Calculated properties

4H-SiC [#186], H–H defect pair (Hᵢ–Hᵢ), 4H polytype, charge -1, spin 1/2, about C1 symmetry, nucleus: Si with 4 C at 1.88 to 1.89 Å, 3.95 Å from the atom with the most spin by PBEsol on HSE06 geometries (remark: this charge is never the stable one; the isotropic part lacks core polarization) => ²⁹Si isotropic hyperfine coupling constant -26.9 MHz, axial spin-dipolar term b of the ²⁹Si A-tensor (A∥ = a_iso + 2b) -3.41 MHz
Si, Ag–H defect pair (Ag_Si–Hᵢ), charge -1, spin 1/2, about Cs symmetry, nucleus: Si with 4 Si at 2.35 to 2.36 Å, 3.8 Å from the atom with the most spin, mean of 2 alike, the higher in axial coupling's size of 2 such by DD-PBE0 on HSE06 geometries (remark: not fully relaxed; the isotropic part lacks core polarization) => ²⁹Si isotropic hyperfine coupling constant -11.2 MHz, axial spin-dipolar term b of the ²⁹Si A-tensor (A∥ = a_iso + 2b) -2.14 MHz
alpha-quartz SiO2 [P3221], Ge on Si's site next to interstitial O, charge +1, spin 1/2, about C1 symmetry, nucleus: Si with 4 O at 1.57 to 1.76 Å, 2.47 Å from the atom with the most spin by DD-PBE0 on HSE06 geometries (remark: the isotropic part lacks core polarization) => ²⁹Si isotropic hyperfine coupling constant 9.87 MHz, axial spin-dipolar term b of the ²⁹Si A-tensor (A∥ = a_iso + 2b) -1.07 MHz
zinc-blende Si₀.₅Ge₀.₅, P–vacancy defect pair (PGe–VSi), an ordered alloy, charge -2, spin 1/2, about Cs symmetry, nucleus: Si with 4 Ge at 2.40 to 2.41 Å, 6.22 Å from the atom with the most spin, mean of 2 alike by DFT-HSE06 (remark: the isotropic part lacks core polarization) => ²⁹Si isotropic hyperfine coupling constant -7.65 MHz, axial spin-dipolar term b of the ²⁹Si A-tensor (A∥ = a_iso + 2b) -0.98 MHz
monoclinic HfO₂, N–Si defect pair (NO–SiHf), charge 0, spin 1/2, on the O site with 4 Hf at a mean 2.20 Å, about C1 symmetry, nucleus: Si with 3 O at 1.65 to 1.71 Å and 1 N at 1.77 Å, part of the defect, 1.77 Å from the atom with the most spin by PBEsol on HSE06 geometries (remark: this charge is never the stable one; the isotropic part lacks core polarization) => ²⁹Si isotropic hyperfine coupling constant 34.6 MHz, axial spin-dipolar term b of the ²⁹Si A-tensor (A∥ = a_iso + 2b) 1.00 MHz
beta-Si₃N₄, C–P defect pair (CN–PSi), charge -1, spin 1/2, on the N site with 3 Si at a mean 1.74 Å, about Cs symmetry, nucleus: Si with 4 N at 1.71 to 1.75 Å, 2.91 Å from the atom with the most spin, mean of 2 alike by r2SCAN on HSE06 geometries (remark: this charge is never the stable one; the isotropic part lacks core polarization) => ²⁹Si isotropic hyperfine coupling constant -12.7 MHz, axial spin-dipolar term b of the ²⁹Si A-tensor (A∥ = a_iso + 2b) -0.45 MHz
sinoite (Si₂N₂O), Si-site Fe (FeSi), charge 0, spin 2, about C1 symmetry, nucleus: Si with 1 O at 1.62 Å and 3 N at 1.71 to 1.73 Å, 2.98 Å from the atom with the most spin by PBEsol on HSE06 geometries (remark: the isotropic part lacks core polarization) => ²⁹Si isotropic hyperfine coupling constant -5.28 MHz, axial spin-dipolar term b of the ²⁹Si A-tensor (A∥ = a_iso + 2b) -0.78 MHz